a learned potential, in random cells that it relaxed and DFT didn't predicts that monoclinic CuAuSiTe₃ (#9) (pair: Au Cu) has an E_ord (MLIP energies, cells relaxed with the MLIP and not DFT) of 4 meV atom⁻¹.